Relaxed structures from a DFT study of MoH2(EtCp)2 adsorbed on Mo(110) precovered with 9.1 H per nm²

They can include metastable forms and reference structures, such as a clean host or a free molecule. Learned potentials proposed many of the starting structures, and made any amorphous part.

A slab (C14H36Mo101), relaxed in rev-vdW-DF2 with the first 50 atoms held:
151
Lattice="13.6343 0 0 -4.5448 12.8545 0 0 0 27.5" pbc="T T F"
Mo 0 0 6
Mo 2.727 0 6
Mo 5.454 0 6
Mo 8.181 0 6
Mo 10.907 0 6
Mo -0.909 2.571 6
Mo 1.818 2.571 6
Mo 4.545 2.571 6
Mo 7.272 2.571 6
Mo 9.998 2.571 6
Mo -1.818 5.142 6
Mo 0.909 5.142 6
Mo 3.636 5.142 6
Mo 6.363 5.142 6
Mo 9.089 5.142 6
Mo -2.727 7.713 6
Mo 0 7.713 6
Mo 2.727 7.713 6
Mo 5.454 7.713 6
Mo 8.181 7.713 6
Mo -3.636 10.284 6
Mo -0.909 10.284 6
Mo 1.818 10.284 6
Mo 4.545 10.284 6
Mo 7.272 10.284 6
Mo 0.909 1.286 8.226
Mo 3.636 1.286 8.226
Mo 6.363 1.286 8.226
Mo 9.089 1.286 8.226
Mo 11.816 1.286 8.226
Mo 0 3.856 8.226
Mo 2.727 3.856 8.226
Mo 5.454 3.856 8.226
Mo 8.181 3.856 8.226
Mo 10.907 3.856 8.226
Mo -0.909 6.427 8.226
Mo 1.818 6.427 8.226
Mo 4.545 6.427 8.226
Mo 7.272 6.427 8.226
Mo 9.999 6.427 8.226
Mo -1.818 8.998 8.226
Mo 0.909 8.998 8.226
Mo 3.636 8.998 8.226
Mo 6.363 8.998 8.226
Mo 9.089 8.998 8.226
Mo -2.727 11.569 8.226
Mo 0 11.569 8.226
Mo 2.727 11.569 8.226
Mo 5.454 11.569 8.226
Mo 8.181 11.569 8.226
Mo 2.737 0.001 10.442
Mo 5.463 0.006 10.438
Mo 1.798 2.56 10.425
Mo 9.09 5.128 10.447
Mo 11.814 5.115 10.442
Mo 5.464 7.721 10.441
Mo 1.83 10.303 10.432
Mo 4.552 10.283 10.45
Mo 7.279 10.278 10.446
Mo 6.369 12.851 10.45
Mo 8.193 0.007 10.451
Mo 4.538 2.589 10.455
Mo 7.268 2.57 10.451
Mo 9.994 2.569 10.461
Mo 12.717 2.567 10.451
Mo 0.919 5.133 10.488
Mo 6.358 5.145 10.462
Mo 3.628 5.162 10.452
Mo -2.701 7.696 10.461
Mo 0.031 7.692 10.476
Mo 2.734 7.726 10.46
Mo 8.184 7.702 10.457
Mo -3.622 10.273 10.45
Mo -0.883 10.269 10.464
Mo 9.082 12.849 10.452
Mo 0.92 1.229 12.583
Mo 3.626 1.25 12.601
Mo 6.359 1.292 12.627
Mo 9.108 1.257 12.639
Mo 0.011 3.831 12.636
Mo 10.917 3.813 12.619
Mo 5.433 3.873 12.594
Mo 7.294 6.419 12.613
Mo 10.041 6.37 12.617
Mo 3.703 9.041 12.569
Mo 6.41 8.976 12.617
Mo 9.121 8.978 12.643
Mo -2.687 11.515 12.634
Mo 5.521 11.537 12.636
Mo 8.196 11.53 12.624
Mo 0.054 11.555 12.623
Mo 2.788 11.579 12.633
Mo 11.867 1.246 12.656
Mo 2.737 3.741 12.685
Mo 8.177 3.859 12.66
Mo -0.943 6.372 12.658
Mo 4.489 6.37 12.679
Mo -1.74 8.914 12.662
Mo 0.972 9.031 12.712
Mo 1.815 6.431 12.754
H 4.991 8.097 13.643
H 2.178 0.332 13.703
H 10.402 0.339 13.725
H 13.128 0.344 13.743
H 4.905 0.368 13.706
H 7.64 0.396 13.736
H 9.467 2.935 13.732
H 12.189 2.923 13.747
H 6.706 2.97 13.721
H 8.557 5.512 13.744
H 10.38 8.033 13.718
H 7.667 8.087 13.737
H 9.488 10.638 13.743
H -1.382 10.659 13.695
H 1.344 10.726 13.735
H 4.065 10.688 13.744
H 1.759 8.429 14.355
H -0.714 6.069 14.527
C 1.591 4.47 14.595
C 3.928 4.737 14.567
C 3.321 6.123 14.648
C 2.854 3.74 14.832
Mo 0.178 7.621 14.842
C 1.844 5.931 14.851
H 0.664 4.037 15.013
H 4.902 4.548 15.043
H 3.789 6.898 15.267
H 4.813 1.75 15.411
H -2.307 9.457 15.41
H 2.249 1.867 15.678
H 1.466 6.284 15.849
H 3.077 9.505 15.819
H 0.146 10.503 15.809
C 2.919 2.705 15.939
C -1.475 8.964 15.907
C -0.18 9.519 16.134
C 4.309 2.181 16.288
H -2.348 6.984 16.47
C -1.511 7.677 16.504
H 4.954 2.979 16.686
H 2.482 3.17 16.847
C 2.829 9.832 16.84
H 2.343 10.816 16.76
C 0.592 8.586 16.913
H 4.237 1.397 17.056
C -0.253 7.447 17.13
H 3.77 9.97 17.391
C 1.936 8.816 17.548
H 2.463 7.85 17.64
H 0.021 6.554 17.691
H 1.755 9.155 18.586

A slab (C14H36Mo101), relaxed in rev-vdW-DF2 with the first 50 atoms held:
151
Lattice="13.6343 0 0 -4.5448 12.8545 0 0 0 27.5" pbc="T T F"
Mo 0 0 6
Mo 2.727 0 6
Mo 5.454 0 6
Mo 8.181 0 6
Mo 10.907 0 6
Mo -0.909 2.571 6
Mo 1.818 2.571 6
Mo 4.545 2.571 6
Mo 7.272 2.571 6
Mo 9.998 2.571 6
Mo -1.818 5.142 6
Mo 0.909 5.142 6
Mo 3.636 5.142 6
Mo 6.363 5.142 6
Mo 9.089 5.142 6
Mo -2.727 7.713 6
Mo 0 7.713 6
Mo 2.727 7.713 6
Mo 5.454 7.713 6
Mo 8.181 7.713 6
Mo -3.636 10.284 6
Mo -0.909 10.284 6
Mo 1.818 10.284 6
Mo 4.545 10.284 6
Mo 7.272 10.284 6
Mo 0.909 1.286 8.226
Mo 3.636 1.286 8.226
Mo 6.363 1.286 8.226
Mo 9.089 1.286 8.226
Mo 11.816 1.286 8.226
Mo 0 3.856 8.226
Mo 2.727 3.856 8.226
Mo 5.454 3.856 8.226
Mo 8.181 3.856 8.226
Mo 10.907 3.856 8.226
Mo -0.909 6.427 8.226
Mo 1.818 6.427 8.226
Mo 4.545 6.427 8.226
Mo 7.272 6.427 8.226
Mo 9.999 6.427 8.226
Mo -1.818 8.998 8.226
Mo 0.909 8.998 8.226
Mo 3.636 8.998 8.226
Mo 6.363 8.998 8.226
Mo 9.089 8.998 8.226
Mo -2.727 11.569 8.226
Mo 0 11.569 8.226
Mo 2.727 11.569 8.226
Mo 5.454 11.569 8.226
Mo 8.181 11.569 8.226
Mo 5.459 0.007 10.441
Mo 1.801 2.561 10.418
Mo 9.092 5.127 10.445
Mo 11.813 5.113 10.441
Mo 5.47 7.716 10.441
Mo 1.827 10.306 10.435
Mo 9.088 12.843 10.449
Mo -1.807 12.852 10.438
Mo 8.186 0.009 10.45
Mo 4.532 2.59 10.456
Mo 7.267 2.571 10.451
Mo 9.993 2.567 10.46
Mo 12.72 2.561 10.455
Mo 0.917 5.137 10.492
Mo 6.36 5.145 10.457
Mo 3.629 5.168 10.451
Mo -2.699 7.696 10.46
Mo 0.032 7.694 10.476
Mo 2.738 7.731 10.454
Mo 8.184 7.701 10.459
Mo -3.623 10.278 10.455
Mo -0.88 10.268 10.463
Mo 4.551 10.289 10.452
Mo 7.276 10.276 10.454
Mo 6.367 12.849 10.457
Mo 0.935 1.203 12.561
Mo 3.603 1.258 12.58
Mo 6.349 1.292 12.636
Mo 9.101 1.256 12.64
Mo 0.01 3.829 12.632
Mo 10.915 3.808 12.619
Mo 5.434 3.875 12.594
Mo 7.301 6.416 12.606
Mo 10.046 6.357 12.621
Mo 9.145 8.944 12.648
Mo 3.687 9.042 12.562
Mo 6.418 8.968 12.641
Mo -2.702 11.515 12.599
Mo 0.026 11.576 12.638
Mo 2.773 11.571 12.635
Mo 11.869 1.257 12.652
Mo 2.721 3.743 12.674
Mo 8.177 3.852 12.658
Mo -0.946 6.362 12.661
Mo 1.836 6.445 12.749
Mo 4.51 6.387 12.664
Mo -1.731 8.911 12.662
Mo 0.967 9.03 12.712
Mo 5.495 11.548 12.656
Mo 8.224 11.521 12.665
H 4.879 0.396 13.728
H 7.628 0.398 13.736
H 10.4 0.352 13.722
H 13.144 0.35 13.749
H 9.459 2.93 13.735
H 6.702 2.97 13.727
H 8.566 5.502 13.739
H 10.392 8.014 13.734
H 4.976 8.114 13.655
H 7.673 8.073 13.748
H 9.511 10.617 13.749
H -1.397 10.672 13.692
H 1.319 10.73 13.738
H 4.039 10.693 13.748
H 12.189 2.926 13.751
H 6.767 10.643 13.755
H 1.767 8.369 14.331
H -0.7 6.017 14.519
C 3.937 4.67 14.551
C 3.33 6.054 14.63
C 1.611 4.386 14.678
C 2.877 3.672 14.828
C 1.855 5.855 14.837
Mo 0.19 7.566 14.85
H 4.927 4.482 14.999
H 0.689 3.949 15.094
H 3.798 6.825 15.255
H -2.252 9.476 15.394
H 4.008 1.967 15.47
H 2.252 1.77 15.58
C 3.074 2.491 15.742
H 1.478 6.277 15.816
H 0.224 10.438 15.848
C -1.444 8.949 15.895
H 3.15 9.249 15.872
C -0.138 9.461 16.156
H -2.388 6.987 16.406
C -1.531 7.653 16.468
H 2.459 10.622 16.752
C 0.592 8.493 16.931
C 2.893 9.618 16.876
C -0.291 7.373 17.111
C 3.121 2.906 17.22
H 3.952 3.603 17.406
H 3.825 9.729 17.448
H 2.185 3.406 17.516
C 1.932 8.671 17.591
H -0.055 6.463 17.663
H 2.404 7.681 17.72
H 3.258 2.03 17.87
H 1.748 9.048 18.615

A slab (C14H36Mo101), relaxed in rev-vdW-DF2 with the first 50 atoms held:
151
Lattice="13.6343 0 0 -4.5448 12.8545 0 0 0 27.5" pbc="T T F"
Mo 0 0 6
Mo 2.727 0 6
Mo 5.454 0 6
Mo 8.181 0 6
Mo 10.907 0 6
Mo -0.909 2.571 6
Mo 1.818 2.571 6
Mo 4.545 2.571 6
Mo 7.272 2.571 6
Mo 9.998 2.571 6
Mo -1.818 5.142 6
Mo 0.909 5.142 6
Mo 3.636 5.142 6
Mo 6.363 5.142 6
Mo 9.089 5.142 6
Mo -2.727 7.713 6
Mo 0 7.713 6
Mo 2.727 7.713 6
Mo 5.454 7.713 6
Mo 8.181 7.713 6
Mo -3.636 10.284 6
Mo -0.909 10.284 6
Mo 1.818 10.284 6
Mo 4.545 10.284 6
Mo 7.272 10.284 6
Mo 0.909 1.286 8.226
Mo 3.636 1.286 8.226
Mo 6.363 1.286 8.226
Mo 9.089 1.286 8.226
Mo 11.816 1.286 8.226
Mo 0 3.856 8.226
Mo 2.727 3.856 8.226
Mo 5.454 3.856 8.226
Mo 8.181 3.856 8.226
Mo 10.907 3.856 8.226
Mo -0.909 6.427 8.226
Mo 1.818 6.427 8.226
Mo 4.545 6.427 8.226
Mo 7.272 6.427 8.226
Mo 9.999 6.427 8.226
Mo -1.818 8.998 8.226
Mo 0.909 8.998 8.226
Mo 3.636 8.998 8.226
Mo 6.363 8.998 8.226
Mo 9.089 8.998 8.226
Mo -2.727 11.569 8.226
Mo 0 11.569 8.226
Mo 2.727 11.569 8.226
Mo 5.454 11.569 8.226
Mo 8.181 11.569 8.226
Mo 2.738 0.001 10.444
Mo 5.46 0.007 10.437
Mo 1.793 2.558 10.43
Mo 12.719 2.567 10.444
Mo 9.094 5.125 10.447
Mo 11.819 5.119 10.44
Mo 3.629 5.165 10.449
Mo 5.467 7.718 10.439
Mo -3.621 10.272 10.447
Mo 1.827 10.303 10.429
Mo -4.543 12.849 10.45
Mo 6.355 12.85 10.446
Mo 8.186 0.007 10.453
Mo 4.536 2.591 10.454
Mo 7.27 2.571 10.453
Mo 9.995 2.56 10.461
Mo 0.912 5.138 10.491
Mo 6.36 5.144 10.461
Mo -2.7 7.697 10.458
Mo 0.032 7.693 10.482
Mo 2.734 7.726 10.46
Mo 8.181 7.705 10.46
Mo -0.885 10.271 10.466
Mo 4.546 10.284 10.455
Mo 7.275 10.287 10.451
Mo 0.891 1.241 12.574
Mo 3.618 1.256 12.604
Mo 6.36 1.294 12.622
Mo 11.858 1.25 12.626
Mo -0.012 3.84 12.645
Mo 10.905 3.81 12.588
Mo 5.436 3.87 12.6
Mo 7.292 6.42 12.613
Mo 10.033 6.367 12.619
Mo 3.685 9.039 12.562
Mo 6.409 8.961 12.65
Mo 9.15 8.957 12.637
Mo -2.722 11.547 12.644
Mo 8.202 11.521 12.609
Mo 0.045 11.56 12.62
Mo 2.784 11.582 12.629
Mo 9.13 1.279 12.656
Mo 2.749 3.759 12.674
Mo 8.159 3.861 12.671
Mo -0.951 6.368 12.669
Mo 4.502 6.381 12.669
Mo -1.733 8.928 12.655
Mo 0.972 9.04 12.715
Mo 5.51 11.554 12.667
Mo 1.821 6.436 12.762
H 2.151 0.342 13.71
H 4.904 0.37 13.696
H 7.648 0.4 13.725
H 10.411 0.359 13.748
H 6.704 2.971 13.739
H 9.469 2.953 13.747
H 8.557 5.509 13.748
H 10.393 8.026 13.725
H 4.978 8.114 13.657
H 7.672 8.069 13.744
H 9.488 10.65 13.742
H -1.394 10.665 13.678
H 1.328 10.74 13.739
H 4.049 10.694 13.739
H -0.361 2.125 13.75
H 6.764 10.628 13.753
H 1.737 8.459 14.373
H -0.691 6.052 14.529
C 1.583 4.508 14.567
C 3.925 4.736 14.555
C 3.334 6.132 14.642
C 2.835 3.753 14.815
Mo 0.17 7.625 14.843
C 1.855 5.959 14.858
H 0.648 4.089 14.984
H 4.894 4.532 15.035
H 3.816 6.9 15.257
H 4.649 1.612 15.411
H -2.298 9.5 15.398
H 2.128 1.956 15.731
H 0.164 10.497 15.85
C 2.863 2.75 15.95
H 1.49 6.3 15.862
C -1.483 8.985 15.9
H 3.088 9.415 15.878
C -0.184 9.514 16.158
C 4.22 2.136 16.277
H -2.397 7.009 16.409
C -1.549 7.687 16.47
H 4.947 2.899 16.597
H 2.367 10.742 16.806
H 2.487 3.272 16.854
C 0.561 8.556 16.931
C 2.829 9.747 16.894
H 4.12 1.408 17.096
C -0.304 7.423 17.112
H 3.762 9.865 17.462
C 1.9 8.752 17.587
H -0.054 6.516 17.661
H 2.401 7.774 17.686
H 1.712 9.094 18.622

A slab (C14H36Mo101), relaxed in rev-vdW-DF2 with the first 50 atoms held:
151
Lattice="13.6343 0 0 -4.5448 12.8545 0 0 0 27.5" pbc="T T F"
Mo 0 0 6
Mo 2.727 0 6
Mo 5.454 0 6
Mo 8.181 0 6
Mo 10.907 0 6
Mo -0.909 2.571 6
Mo 1.818 2.571 6
Mo 4.545 2.571 6
Mo 7.272 2.571 6
Mo 9.998 2.571 6
Mo -1.818 5.142 6
Mo 0.909 5.142 6
Mo 3.636 5.142 6
Mo 6.363 5.142 6
Mo 9.089 5.142 6
Mo -2.727 7.713 6
Mo 0 7.713 6
Mo 2.727 7.713 6
Mo 5.454 7.713 6
Mo 8.181 7.713 6
Mo -3.636 10.284 6
Mo -0.909 10.284 6
Mo 1.818 10.284 6
Mo 4.545 10.284 6
Mo 7.272 10.284 6
Mo 0.909 1.286 8.226
Mo 3.636 1.286 8.226
Mo 6.363 1.286 8.226
Mo 9.089 1.286 8.226
Mo 11.816 1.286 8.226
Mo 0 3.856 8.226
Mo 2.727 3.856 8.226
Mo 5.454 3.856 8.226
Mo 8.181 3.856 8.226
Mo 10.907 3.856 8.226
Mo -0.909 6.427 8.226
Mo 1.818 6.427 8.226
Mo 4.545 6.427 8.226
Mo 7.272 6.427 8.226
Mo 9.999 6.427 8.226
Mo -1.818 8.998 8.226
Mo 0.909 8.998 8.226
Mo 3.636 8.998 8.226
Mo 6.363 8.998 8.226
Mo 9.089 8.998 8.226
Mo -2.727 11.569 8.226
Mo 0 11.569 8.226
Mo 2.727 11.569 8.226
Mo 5.454 11.569 8.226
Mo 8.181 11.569 8.226
Mo 5.474 0.015 10.444
Mo 8.189 0.015 10.445
Mo -0.901 2.563 10.449
Mo 1.827 2.558 10.439
Mo 4.551 2.569 10.447
Mo 7.275 2.579 10.447
Mo 0.914 5.126 10.443
Mo 8.18 7.702 10.443
Mo 10.893 7.693 10.428
Mo 4.552 10.304 10.427
Mo 7.278 10.272 10.445
Mo 10.911 0.003 10.455
Mo 10.007 2.569 10.454
Mo 3.632 5.141 10.455
Mo 6.358 5.141 10.452
Mo 9.078 5.136 10.455
Mo 11.817 5.136 10.456
Mo -0.016 7.702 10.452
Mo 2.707 7.712 10.452
Mo 5.436 7.713 10.47
Mo -3.606 10.264 10.463
Mo -0.876 10.26 10.48
Mo 1.833 10.277 10.487
Mo -4.532 12.846 10.454
Mo -1.795 12.834 10.459
Mo 0.963 1.256 12.598
Mo 3.678 1.292 12.649
Mo 6.413 1.295 12.612
Mo 0.058 3.794 12.616
Mo 2.722 3.82 12.607
Mo 5.498 3.847 12.626
Mo 8.186 3.846 12.613
Mo -0.953 6.375 12.588
Mo 9.998 6.398 12.615
Mo 1.813 6.45 12.645
Mo 4.564 6.468 12.641
Mo 9.133 8.925 12.618
Mo 6.388 9.011 12.602
Mo 8.247 11.544 12.636
Mo 2.764 11.559 12.619
Mo 5.515 11.594 12.572
Mo 9.112 1.271 12.655
Mo 11.878 1.271 12.666
Mo 10.935 3.821 12.656
Mo 7.279 6.425 12.663
Mo -1.835 8.916 12.674
Mo 0.929 8.959 12.749
Mo 3.737 9.031 12.703
Mo -2.625 11.498 12.668
Mo 0.034 11.601 12.68
H 3.096 5.394 13.619
H 13.165 0.345 13.735
H 2.245 0.396 13.722
H 4.994 0.445 13.717
H 7.671 0.398 13.747
H 10.408 0.374 13.734
H 4.016 2.942 13.733
H 9.469 2.938 13.726
H 0.364 5.456 13.658
H 8.559 5.505 13.73
H 11.255 5.488 13.741
H 7.644 8.092 13.74
H 9.482 10.583 13.692
H 6.791 10.692 13.676
H 12.219 2.934 13.758
H 5.829 5.541 13.753
H -0.982 8.26 14.295
H 0.349 11.381 14.54
C 1.858 7.712 14.657
C 3.363 7.722 14.669
C 2.692 9.944 14.675
C 1.435 9.143 14.839
Mo -0.781 10.024 14.848
C 3.844 9.078 14.895
H 2.724 10.985 15.036
H 3.921 6.876 15.095
H 1.313 6.977 15.262
H -3.335 11.775 15.374
H 5.887 8.815 15.508
H 5.302 10.482 15.594
H 10.105 9.09 15.718
H 0.878 9.32 15.807
C 5.011 9.433 15.777
C -2.609 11.134 15.868
C -2.718 9.725 16.068
C -1.425 11.579 16.519
H -1.056 12.602 16.509
H 1.629 11.839 16.838
C -1.601 9.309 16.867
H -1.418 8.301 17.234
C -0.804 10.469 17.163
C 4.673 9.236 17.262
H 4.417 8.187 17.474
H 3.815 9.862 17.554
H 5.527 9.514 17.897
H 0.994 9.594 17.941
C 1.283 11.748 17.878
C 0.398 10.515 18.066
H 0.741 12.671 18.128
H 2.165 11.696 18.531
H 0.033 10.486 19.109
